Simulation summary

r2SCAN gives TaNbSi2Sb2 (P4mm) a N_5d(E_F) of Ta in states/(eV·Ta atom) of 0.32, a N_4d(E_F) of Nb in states/(eV·Nb atom) of 0.38, a N_3p(E_F) of Si in states/(eV·Si atom) of 0.039, a N_5s(E_F) of Sb in states/(eV·Sb atom) of 0.013 and a N_5p(E_F) of Sb in states/(eV·Sb atom) of 0.078. r2SCAN predicts that La₆GaAl₂ (Immm, no. 71) has a L* (CIELAB colour) of 83, a CIE 1976 a* coordinate of -1, a colour coordinate b* of 3 and a C*_ab of 3. r2SCAN+U+rVV10 gives Mg₃CrBr₈ (C2/m, no. 12) a magnetization M of 0.0 Bohr magnetons per atom. r2SCAN gives Sr₂N₂S (C2/c, no. 15) an electric field gradient V_zz at Sr of -6.40 ×10²¹ V/m², a strontium electric field gradient (EFG) asymmetry parameter of 0.63, a Sr quadrupolar coupling magnitude of 47.2 MHz, a max. NQR freq. (Sr) of 7.61 MHz, an electric field gradient V_zz at N of 0.46 ×10²¹ V/m² and a nitrogen electric field gradient (EFG) asymmetry parameter of 0.64. r2SCAN+rVV10 gives C₁₆H₁₄BrNO₂S₂ (P1̄, no. 2) an energy spacing of the two uppermost valence bands of 0.03 eV. r2SCAN+U predicts that Co₂Te₃O₇(SeO₃) (Pnma, no. 62) has a hole mass along the a-axis of 3.1 m₀, a hole eff. mass (b direction) of 5.6 m₀ and a m*_h,∥c of 9.5 m₀. r2SCAN predicts that Ag₂CuInSe₄ (I4̄2m, no. 121) has an electric field gradient V_zz at Ag of 10.5 ×10²¹ V/m², a silver electric field gradient (EFG) asymmetry parameter of 0.00, an electric field gradient V_zz at Cu of 0.03 ×10²¹ V/m², an electric field gradient V_zz at In of -10.2 ×10²¹ V/m², an indium electric field gradient (EFG) asymmetry parameter of 0.00 and an In quadrupolar coupling magnitude of 191 MHz. r2SCAN gives Ni₆ZnAl₈ (R3̄, no. 148) a theoretical VBM–CBM gap of 0.0 eV. r2SCAN gives SrAg8Ga4 (I4/mmm) a nearest-neighbour Ga–Ga distance of 2.64 angstrom, a d_NN(Ag–Ga) of 2.73 angstrom, a nearest-neighbour Ag–Ag distance of 2.81 angstrom and a d_NN(Sr–Ag) of 3.33 angstrom. r2SCAN shifted to the HSE06 gap+SOC gives Na₅AuCl₄ (I4/mmm, no. 139) a n_⊥c (λ = 589 nm) of 2.04 and a n (E ∥ c, λ = 589 nm) of 1.86. r2SCAN gives NiPd₂Pt₂ (I4/mmm, no. 139) an unscreened Drude plasma frequency ħω_p of 6.66 eV, a lowest of the three principal unscreened plasma energies of 5.78 eV, a lowest plasmon energy ħω_pl of 23.49 eV, a −Re(ε)/Im(ε) at a wavelength of 633 nm of 0.92, a solar absorptivity of the opaque material of 24 % and a light transmittance τ_v of a 10 nm layer of 21 %. r2SCAN predicts that Ba3Ag4Ge4 (Immm) has an interband imaginary permittivity ε″ at 3 eV of 9.8 and an interband imaginary permittivity ε″ at 5 eV of 6.3. r2SCAN+U shifted to the HSE06 gap gives BaV(PO4)2 (C2/m) an absorption threshold for vertical transitions at α = 1 μm⁻¹ of 3.22 eV, a theoretical onset–gap separation (E_onset − E_gap) of 0.14 eV, an absorption threshold for vertical transitions at α = 10 μm⁻¹ of 4.23 eV, a 589 nm absorption coefficient due to k-conserving transitions of 0.00 per μm and a maximum theoretical PV efficiency for a 0.5-micrometer-thick absorber (direct absorption only) of 0.9 %. r2SCAN gives Eu3Pd4As4 (Pmmm) a V/N of 21 Å³/atom. r2SCAN gives Sc₃ZrSb₂ (P4̄m2, no. 115) a V/N of 23 Å³/atom. r2SCAN gives Ba₂PdAl₇ (P4̄m2, no. 115) an enthalpy of formation of -0.4 eV per atom. r2SCAN predicts that LaYNiPd (Amm2, no. 38) has an avg. Bader charge (La) of 1.25 e, an avg. Bader charge (Y) of 1.56 e, an avg. Bader charge (Ni) of -1.28 e and an avg. Bader charge (Pd) of -1.53 e. r2SCAN+U gives Fe3O4 (P2/m) a saturation magnetic polarisation J_s of 0.77 T. Experimentally, Fe3O4 (magnetite, Fd-3m) has a saturation magnetisation of 0.592 T. r2SCAN predicts that CaZn₂AlSi (Imm2, no. 44) has a bare plasma frequency ω_pl of 4.84 eV, an rms Fermi velocity ⟨v_F²⟩^(1/2) of 8.97 ×10⁵ m/s, a product of electrical resistivity ρ and carrier mean free path λ of 20.1 ×10⁻¹⁶ Ω m², a lowest Drude plasma frequency of 2.92 eV, a ħω_p (max) of 5.64 eV and a ρλ product along the best axis of 15.1 ×10⁻¹⁶ Ω m². r2SCAN+U+rVV10 predicts that CsBe₂VCl₈ (R3̄, no. 148) has an electric field gradient V_zz at Cs of 8.12 ×10²¹ V/m², a cesium electric field gradient (EFG) asymmetry parameter of 0.00, a Cs quadrupolar coupling magnitude of 0.674 MHz, a max. NQR freq. (Cs) of 0.144 MHz, an electric field gradient V_zz at Be of -0.33 ×10²¹ V/m² and a beryllium electric field gradient (EFG) asymmetry parameter of 0.00. r2SCAN+U+rVV10 gives Na₃Li₃CoBr₈ (R3̄m, no. 166) a magnetization M of 0.0 Bohr magnetons per atom. r2SCAN+rVV10 predicts that TlSbTeSe (R3m, no. 160) has an electron density-of-states effective mass of 0.11 m₀, an effective density of states in the conduction band at 300 K of 8.5e+17 cm^-3, an energy difference between the first and second conduction bands of 0.81 eV, a hole effective mass of 0.14 m₀, a valence band DOS mass of 0.12 m₀ and a N_V (300 K) of 1e+18 cm^-3. r2SCAN gives alpha-pentalithium aluminate an energy spacing of the two uppermost valence bands of 0.00 eV. r2SCAN gives TmCu3S3 (R-3) an energy spacing of the two uppermost valence bands of 0.00 eV. r2SCAN gives K₄Ru(NO₂)₆ (potassium hexanitroruthenate(II)) (R3̄, no. 148) an enthalpy of formation of -0.9 eV per atom. r2SCAN+rVV10 predicts that Sn₂OF₂ (P2₁/m, no. 11) (remark: elastically unstable) has an elastic constant C46 of 2.9 GPa. r2SCAN+rVV10 predicts that K2RhBr2Cl4 (I4/mmm) has a V/N of 26 Å³/atom. GW (G0W0@HSE06) gives Ga8BiAs7 (F-43m) a quasiparticle residue at the top of the valence band of 0.78 and a renormalisation factor Z at the conduction-band minimum of 0.78. r2SCAN gives NiPd₃Pt₄ (C2/m, no. 12) a local magnetic moment on Ni of 1.18 Bohr magnetons. r2SCAN predicts that Zr₈Sn₂Sb (C2/m, no. 12) has an interband imaginary permittivity ε″ at 3 eV of 15 and an interband imaginary permittivity ε″ at 5 eV of 9.6. r2SCAN predicts that Ni6Zn2CN (P4/mmm) has an interband imaginary permittivity ε″ at 3 eV of 6.1 and an interband imaginary permittivity ε″ at 5 eV of 9.8. r2SCAN gives MgHf₆Zr (Amm2, no. 38) an ε′(633 nm) of 0.18 and a dielectric loss factor ε″ at 633 nm wavelength of 21.